First-principles data

Task: estimate the DFT (PBEsol) result for AlIr₆Mg₅ (Immm, No. 71) (remark: without LO-TO splitting).
Answer: maximum zone-center phonon frequency (no LO-TO splitting) 356 cm⁻¹

Task: estimate the DFT (PBEsol) result for CoCu₂Ni₃ (P-3m1, No. 164) (remark: without LO-TO splitting).
Answer: maximum zone-center phonon frequency (no LO-TO splitting) 292 cm⁻¹

Q: What does PET-MAD-S 1.6 (machine-learned potential) give for AuC₂V₅ (Immm, No. 71) (remark: without LO-TO splitting)?
A: The maximum zone-center phonon frequency (no LO-TO splitting) is 660 cm⁻¹.

Task: estimate the MACE-MPA-0 (machine-learned potential) result for CaPt₃Sc₂ (P4/mmm, No. 123) (remark: without LO-TO splitting).
Answer: maximum zone-center phonon frequency (no LO-TO splitting) 240 cm⁻¹

Q: What does DFT (PBEsol) give for BeNi2Si (P4/mmm) (remark: without LO-TO splitting)?
A: The maximum zone-center phonon frequency (no LO-TO splitting) is 459 cm⁻¹.

Q: What does MACE-MPA-0 (machine-learned potential) give for Cu6Pd2Sn3Sb (Pmm2) (remark: without LO-TO splitting)?
A: The maximum zone-center phonon frequency (no LO-TO splitting) is 231 cm⁻¹.

Q: What does EAM (force field) give for Co₂Ni₇Pt₂ (C2/m, No. 12) (remark: without LO-TO splitting)?
A: The maximum zone-center phonon frequency (no LO-TO splitting) is 300 cm⁻¹.

Task: estimate the r2SCAN meta-GGA result for CrFe₅Pd₂ (I4/mmm, No. 139) (remark: doubtful; without LO-TO splitting).
Answer: maximum zone-center phonon frequency (no LO-TO splitting) 298 cm⁻¹

Q: What does r2SCAN+D3(BJ) give for C26H28N4O2 (P21/c) (at 1 GPa) (remark: without LO-TO splitting)?
A: The maximum zone-center phonon frequency (no LO-TO splitting) is 3238 cm⁻¹.

Task: estimate the r2SCAN meta-GGA result for H-type La2Si2O7 (P-1) (-1.6% uniaxial strain along [010]) (remark: without LO-TO splitting).
Answer: maximum zone-center phonon frequency (no LO-TO splitting) 1035 cm⁻¹

Task: estimate the MACE-MPA-0 (machine-learned potential) result for Sc4O3 (I4/mmm) (remark: without LO-TO splitting).
Answer: maximum zone-center phonon frequency (no LO-TO splitting) 371 cm⁻¹

Task: estimate the PET-OMat-S (machine-learned potential) result for Al₃Co₃Cu (R3m, No. 160) (remark: without LO-TO splitting).
Answer: maximum zone-center phonon frequency (no LO-TO splitting) 363 cm⁻¹

Task: estimate the DFT (PBEsol) result for InRu₃Ta₈ (P4/mmm, No. 123) (remark: without LO-TO splitting).
Answer: maximum zone-center phonon frequency (no LO-TO splitting) 206 cm⁻¹

Task: estimate the EAM (force field) result for Al₃Fe₄ (I4/mmm, No. 139) (remark: doubtful: it relaxed to a cell whose proportions differ from the given one's by over 8%; without LO-TO splitting).
Answer: maximum zone-center phonon frequency (no LO-TO splitting) 299 cm⁻¹

Task: estimate the SevenNet-l3i5 (machine-learned potential) result for In3BP2Sb2 (Pm) (remark: without LO-TO splitting).
Answer: maximum zone-center phonon frequency (no LO-TO splitting) 753 cm⁻¹

Task: estimate the PET-OMat-S (machine-learned potential) result for B₄Cr₂InTa (Pmmm, No. 47) (remark: without LO-TO splitting).
Answer: maximum zone-center phonon frequency (no LO-TO splitting) 820 cm⁻¹

Task: estimate the SOGGA11 result for Cl₆InTl (R-3, No. 148) (remark: without LO-TO splitting).
Answer: maximum zone-center phonon frequency (no LO-TO splitting) 253 cm⁻¹

Q: What does SevenNet-0 (machine-learned potential) give for La2AuCdSi2 (P-6m2) (remark: without LO-TO splitting)?
A: The maximum zone-center phonon frequency (no LO-TO splitting) is 266 cm⁻¹.

Q: What does HISS give for CoFeGeRe (F-43m, No. 216) (remark: without LO-TO splitting)?
A: The maximum zone-center phonon frequency (no LO-TO splitting) is 235 cm⁻¹.

Task: estimate the MACE-MPA-0 (machine-learned potential) result for ordered Sn₀.₂₅Ge₀.₇₅S₀.₂₅Se₀.₇₅ (I4mm, No. 107) (remark: without LO-TO splitting).
Answer: maximum zone-center phonon frequency (no LO-TO splitting) 194 cm⁻¹

Q: What does DFT (PBEsol) give for ordered Cs₀.₅Na₀.₅TaO₃ (Amm2, No. 38) (remark: without LO-TO splitting)?
A: The maximum zone-center phonon frequency (no LO-TO splitting) is 840 cm⁻¹.

Q: What does DFT (PBEsol) give for MgNbNi₂ (Fm-3m, No. 225) (remark: without LO-TO splitting)?
A: The maximum zone-center phonon frequency (no LO-TO splitting) is 325 cm⁻¹.

Q: What does PET-OMAD-S+D3(BJ) (machine-learned potential) give for ordered Ga₀.₅Al₂.₅P₂N (Cm, No. 8) (remark: without LO-TO splitting)?
A: The maximum zone-center phonon frequency (no LO-TO splitting) is 675 cm⁻¹.

Q: What does SevenNet-l3i5 (machine-learned potential) give for ordered HgGa₁.₅Al₀.₅In (Immm, No. 71) (remark: without LO-TO splitting)?
A: The maximum zone-center phonon frequency (no LO-TO splitting) is 154 cm⁻¹.

Q: What does PET-OMat-S (machine-learned potential) give for Y2TiIrSi2 (P-4m2) (remark: without LO-TO splitting)?
A: The maximum zone-center phonon frequency (no LO-TO splitting) is 352 cm⁻¹.

Q: What does MACE-MPA-0 (machine-learned potential) give for Hf₂Ir₆Sc₃Ta (Cmmm, No. 65) (remark: without LO-TO splitting)?
A: The maximum zone-center phonon frequency (no LO-TO splitting) is 261 cm⁻¹.

Q: What does SevenNet-0 (machine-learned potential) give for Pb₃Se₅TeZn₃ (P3m1, No. 156) (remark: without LO-TO splitting)?
A: The maximum zone-center phonon frequency (no LO-TO splitting) is 174 cm⁻¹.

Q: What does rVV10 give for IN₃O₃Ru (P6₃mc, No. 186) (remark: without LO-TO splitting)?
A: The maximum zone-center phonon frequency (no LO-TO splitting) is 1780 cm⁻¹.

Q: What does SevenNet-l3i5 (machine-learned potential) give for O₄PdRe (P2₁/c, No. 14) (remark: without LO-TO splitting)?
A: The maximum zone-center phonon frequency (no LO-TO splitting) is 811 cm⁻¹.

Task: estimate the SevenNet-l3i5 (machine-learned potential) result for Cu3FePdNi3 (P4mm) (remark: without LO-TO splitting).
Answer: maximum zone-center phonon frequency (no LO-TO splitting) 312 cm⁻¹

Task: estimate the DFT (PBEsol) result for TaRuCo2 (P4/mmm) (+2.4% uniaxial strain along [100], other dimensions held) (remark: without LO-TO splitting).
Answer: maximum zone-center phonon frequency (no LO-TO splitting) 228 cm⁻¹

Q: What does MACE-MPA-0 (machine-learned potential) give for ordered BaSn₀.₅Ge₀.₅O₃ (P4/mmm, No. 123) (remark: without LO-TO splitting)?
A: The maximum zone-center phonon frequency (no LO-TO splitting) is 635 cm⁻¹.